First-principles data

formula; system; theory; remark; shortest In(adsorbate)-O(surface) bond length [angstrom]; largest change in indium-carbon bond length on adsorption [angstrom]
InMe3 adsorbed on amorphous SiO2 with 4.1 Si-CH3 per nm²; molecular adsorption, coverage 0.69 nm⁻²; r2SCAN+rVV10; "one small patch, and a learned potential made the glass; at best metastable, as a reacted form is lower in r2SCAN+rVV10"; 2.56; 0.017